r2SCAN+rVV10 run on amorphous GeSe, reaction Ge-Se + H2O → Ge-OH + H-Se of one molecule with one Ge-Se bond, at one 2.4 Å bond picked for a low product, with the attacked Ge bonded to 4 Se, and the leaving Se to 2 Ge at an angle of 94° to the bond (remark: not checked against measurements; a learned potential made the glass) finished: energy of the molecule beside the bond before it reacts (relative to the free gas and the empty glass) = -0.17 eV